Within PBEsol, the tetragonal P42/nmc phase of ZrO2 in which cerium replaces 12.5% of the cations and fills consecutive cation planes normal to the polar phase's a axis one at a time (stress-free, Zr28Ce4O64 cell) (remark: the same calculation in r2SCAN+rVV10 missed its lab check) is found to have a mean static relative permittivity at constant strain of 52.3, a smallest principal component of the clamped static dielectric tensor of 21.9, an intermediate principal value of the clamped static dielectric tensor of 66.6 and a largest principal static relative permittivity ε^S of 68.4.
Within optB88-vdW//rev-vdW-DF2, the surface reaction Mo((CH3)3CN)2Cl2(a) → Mo((CH3)3CN)2Cl(a) + Cl(a) on Mo(110) with a preadsorbed B density of 24.0 nm⁻² (1.75 nm² cell) (remark: the same calculation in rev-vdW-DF2 missed its lab check on clean surfaces' barriers; an adsorbed state may be short-lived; the barrier may be far too high, as the path may not begin at the reactant's lowest pose; the search may have missed a lower arrangement of the layer; no saddle was found on the path) is found to have an Ea along the proposed path (from the adsorbed reactant) of 0.95 eV.
phosphorus (P) [Cmce] (black-phosphorus-type structure, axes a < c < b, in tension along [001], other stresses relaxed) was studied in r²SCAN+rVV10 (remark: on a k-mesh that may miss the band edges), where its calculated E_gap (tensile strain = 12.5%) equals 0.16 eV, its calculated E_gap (tensile strain = 15%) equals 0.00 eV, its calculated E_gap (tensile strain = 17.5%) equals 0.00 eV, its calculated E_gap (tensile strain = 20%) equals 0.00 eV, its calculated E_gap (tensile strain = 22.5%) equals 0.00 eV and its calculated E_gap (tensile strain = 25%) equals 0.00 eV.
Within LAK on r²SCAN geometries, rutile GeO2 (P42/mnm) with Sb on 4.17% of the Ge sites (1.5×10²¹ cm⁻³) (periodic array of neutral dopants, at the undoped r2SCAN lattice, no spin-orbit coupling) (remark: the same calculation in HSE06 missed its lab check) is found to have an optical effective mass of the conduction electrons of 0.480 m₀ and an intraband plasma frequency of 2.07 eV.
A Zn atom (neighbours O at 2.00, 2.01 and 2.02 Å; H at 1.68 Å; nearest metal Zn at 3.05 Å; 1.68 Å from the defect) at two interstitial H from a split H2 (charge 0; as one H on metal and a hydroxyl; the metals nearest to either H are Zn at 1.7 Å, In at 2.1 Å, Zn at 2.5 Å, Zn at 2.5 Å and In at 2.7 Å) in amorphous InGaZnO4 (cooled at 270 K/ps) was studied in LAK ΔSCF on r²SCAN geometries (remark: not checked against measurements; a learned potential made the glass), where its core-electron binding energy shift ΔCEBE of Zn 2p from the Zn mean in the defect-free film equals 0.09 eV.
An O atom (neighbours Ga at 1.84 Å (which has 4 O), In at 2.13 Å (5 O), In at 2.18 Å (6 O); 2.51 Å from the defect) at an O vacancy (charge 0; the missing O was bonded to 1 In and 2 Ga; nearest metals Ga at 1.5 Å, Ga at 1.7 Å, In at 2.2 Å, Ga at 3.5 Å and Ga at 3.6 Å) in amorphous In-Ga oxide (In:Ga = 1:5) was studied in r²SCAN with half a core hole (remark: such values missed their lab check; a learned potential made the glass), where its shift in the O K-edge absorption threshold with respect to the same atom without the defect equals -0.64 eV and its O K-edge XAS spectral centroid relative to that of the same atom in the absence of the defect equals -0.28 eV.
Within transition-state theory on RPBE, a single Ta adatom at an A step (with a square microfacet) of Ni(111) (remark: the same calculation in r2SCAN+rVV10 missed its lab check on barriers; the adatom is metastable, as it's lower once it enters or rearranges the surface; the prefactor is assumed, and may be tenfold off; only a scale, as the barrier is under 3 kT) is found to have a kex,down per path (T = 25 °C) of 1.7e+12 s⁻¹, a kex,down per path (T = 100 °C) of 1.8e+12 s⁻¹, a kex,down per path (T = 250 °C) of 2e+12 s⁻¹ and a kex,down per path (T = 400 °C) of 2.1e+12 s⁻¹.
Within LAK with a full core hole on r²SCAN geometries, an O atom (neighbours Ga at 1.81 Å (which has 4 O), Zn at 1.92 Å (5 O), Zn at 1.94 Å (4 O)) in amorphous InGaZnO_x (In/Ga/Zn molar ratio 1/3/6) (defect-free, quenched sample 6, 1 eV broadening, energy scale calibrated to ZnO's measured peak) (remark: such values missed their lab check; a learned potential made the glass) is found to have a leading-edge position of the O K-edge XAS at σ_abs = 0.25 Mb of 532.12 eV, an O K-edge XAS centroid (528–548 eV) of 538.69 eV, a photon energy of the 1st of 3 absorption maxima at the oxygen K edge of 534.8 eV, a hν at the 2nd of 3 O K-edge absorption maxima of 536.9 eV and an energy position of peak 3 of 3 in the O K-edge absorption spectrum of 542.9 eV.
An N atom (in C6H16NSi; bonded to 2 C and Si, and to Al of the surface) of the adsorbed product of the step SiH3* → SiH2* + H* (earlier: SiH3(NiPr2) dissociates at its bond to NiPr2) on bare α-Al2O3(0001) (coverage 0.73 per nm²) was studied in PBEsol ΔSCF on r²SCAN+rVV10 geometries (remark: its lab check passed, but had no case like this; the product may have lower forms), where its binding energy Eb of the nitrogen 1s level with respect to the vacuum level of the surface without adsorbates (calibrated to one measured line) equals 403.20 eV.
A complex of a magnesium dopant on a zirconium site and an yttrium dopant on a zirconium site in monoclinic zirconia (charge 0, spin 1/2, about C1 symmetry, nucleus: Zr with 7 O at 2.11 to 2.28 Å, 3.12 Å from the atom with the most spin) was studied in HSE06, where its CQ(⁹¹Zr) equals -41.8 MHz, its ηQ equals 0.16, its site spin magnetisation (Voronoi-cell integration) equals -0.005 electrons, its spin-up minus spin-down s occupation in the atom's PAW sphere equals -0.001 electrons and its d-orbital spin population in the atom's PAW sphere equals -0.004 electrons.
the gas-phase dissociative electron attachment e⁻ + SeH(NEt2) → SeH + NEt2⁻ was studied in PBE0-D3(BJ)//ωB97X-D3(BJ) (remark: not checked against measurements), where its Eth (thermochemical, 0 K) equals 1.35 eV.
An F atom (bonded to Ta; F-Ta 1.88 Å; one of 3 alike) of intact adsorbed TaF5 on bare Si(100) in the p(2×2) buckled-dimer reconstruction (coverage 0.85 per nm²) was studied in r²SCAN ΔSCF on r²SCAN+rVV10 geometries (remark: not checked against measurements; partly dissociated, with a bond stretched by over 18%), where its ΔBE_i(F 1s) vs. gas-phase TaF5 (F bonded to Ta), mean over 5 such atoms equals -0.35 eV.
Cu3Sn [Pmmn] (D0a structure, axes b < c < a, in shear on (010) along [100], other stresses relaxed) was studied in r2SCAN, where its shear-induced dilatation at 1.4% shear strain equals 0.0 %, its shear-induced dilatation at 3.5% shear strain equals 0.0 %, its shear-induced dilatation at 7% shear strain equals 0.1 %, its shear-induced dilatation at 10.5% shear strain equals 0.4 %, its shear-induced dilatation at 14% shear strain equals 0.6 % and its shear-induced dilatation at 17.5% shear strain equals 1.0 %.
Within HSE06 ΔSCF on r²SCAN geometries, an O atom (neighbours Ga at 1.83 Å (which has 4 O), In at 2.12 Å (5 O), In at 2.26 Å (6 O)) in amorphous In-Ga oxide (In:Ga = 1:2) (defect-free, quenched sample 5) (remark: not checked against measurements; a learned potential made the glass) is found to have a core-electron binding energy shift ΔCEBE of O 1s from the O mean in the defect-free film of 0.28 eV.
Within PBE0-D3(BJ)/SMD//B3LYP-D4 with no outer waters, the aqueous conversion of [Cd(C2H8N2)2(H2O)2]²⁺ (distorted octahedral, singlet, ligand bound by 4 amine N) to [Cd(C2H8N2)2]²⁺ (tetrahedral, singlet, ligand bound by 4 amine N) (balanced by liquid water; ligand, in any protonation state: ethylenediamine) (remark: not checked against measurements) is found to have a ΔG° at 25 °C of -4.0 kJ/mol.
The reaction Ta-N + CH3OH → Ta-OCH3 + H-N of one molecule with one Ta-N bond in Ta3N5 in non-crystalline form (at one 1.98 Å bond picked for a low transition state, with the attacked Ta bonded to 5 N, and the leaving N to 3 Ta at angles of 95° and 159° to the bond) was studied in PBE0-D3(BJ) on r²SCAN+rVV10 geometries (remark: not checked against measurements; a learned potential made the glass; other bonds change too; the search is unsure in glasses with a metal), where its E(pre-reaction complex) − E(empty glass) − E(free molecule) equals 0.27 eV.